Calculated properties

[DFT-r2SCAN] BaSrCaFeO₅ in #44: total magnetic moment per atom = 0.4 μB/atom
[mTASK] InGaBAlAs4 in Pm: calculated minimum direct energy gap = 0.512 eV
[PBEsol+U] Na₂PtO₂ in #164 (remark: without LO-TO splitting): top zone-centre optical mode = 398 cm-1
[DFT-PBEsol] ScInN₂ in #59: atomic volume = 12 A^3/atom
[DFT-PBEsol] TaRu3Co2 in P-6m2: polycrystalline transverse sound velocity = 2.669 km/s, Debye temperature from elastic wave velocities = 378.7 K
[GFN1-xTB (tight binding)] Ga3AlNAs3 in Amm2: atomic volume = 21 A^3/atom
[DFT-PBEsol] Al6AsSb5 in Pmm2: bulk modulus B = 56 GPa
[PBEsol+D3] RbClF in #139: atomic volume = 24 A^3/atom